First-principles data

Task: estimate the r2SCAN+SOC result for Ta₅Nb₂N₇ (P6̄m2, hexagonal).
Answer: ΔEf -1.3 eV atom⁻¹

Task: estimate the TM result for a neutral vacancy on the Ga sublattice (V_Ga) (next to 3 As and 1 Sb) in In₄Ga₃As₆Sb (R3m, rhombohedral) (relative to the pure elements, supercell of 42 atoms) (remark: doubtful: it includes the strain energy of another functional's geometry).
Answer: formation energy 2.8 eV

Task: estimate the HSE06 result for a (110)-oriented surface of Ta₅Ru₃ (P4/mmm, tetragonal) (d_slab = 4.5 Å).
Answer: calculated bandgap 0.0 eV

Q: What does r2SCAN+D3(BJ) give for Mg substituting for Cu in orthorhombic CuGeO3 (Pmma) (12.5% Mg) (remark: not the ground state)?
A: The length of lattice vector a is 8.264 Å, the cell parameter along the b axis is 2.941 Å, the length of lattice vector c is 4.804 Å, the mean distance between the dopant and its 4 nearest neighbours is 1.968 Å and the ΔV/V (per-atom volumes) is -0.580 %.

Task: estimate the LDA result for a (100)-oriented surface of Ru₃Ir (Imm2, orthorhombic) (d_slab = 4.1 Å).
Answer: work function 4.6 eV

Task: estimate the LDA result for Ba substituting for Na in Rb2Na2ThO4 (C2/m) (1 in 6) (remark: doubtful: it includes the strain energy of another functional's geometry).
Answer: substitutional energy -0.5 eV

Q: What does HSE06+D3 give for a 2D slab of SiTe₂ (P2₁/c, monoclinic) (2-layer-thick film)?
A: The calculated min. direct gap is 2.119 eV.

Task: estimate the PBEsol result for TaW8 (I4/mmm).
Answer: average DOS within approximately ±0.4 eV of the Fermi level 0.395 states/eV per atom

Task: estimate the r2SCANh result for a neutral Hg-on-Ba antisite in BaSrHgSn (F-43m) (32-atom cell) (remark: doubtful).
Answer: calculated largest energy gap near the Fermi level 0.398 eV and calculated E_LUMO − E_HOMO 0.398 eV

Q: What does HSEsol give for an O substitutional on Cl (O_Cl) (site 2 of 3) in MoSCl₃ (P1̄, triclinic) (1 in every 24 substituted)?
A: The calculated largest energy gap near the Fermi level is 1.991 eV, the calculated E_LUMO − E_HOMO is 1.991 eV, the M_tot per cell is 7 μB and the maximum spin magnetic moment on a single atom is 0.780 μB.

Q: What does PBEsol give for Fe6Cr2MoMn3 (Immm)?
A: The ΔEf is 0.1 eV atom⁻¹.

Q: What does HSE12s give for CaMgAgAu₄ (I4̄m2, tetragonal)?
A: The mean atomic volume is 20 Å³ per atom.